| Crystal | Space group | Method | net magnetization [μ_B/atom] |
|---|---|---|---|
| monoclinic Mg2Al2O5 | C2/m, monoclinic | HSE06 | 0.00 |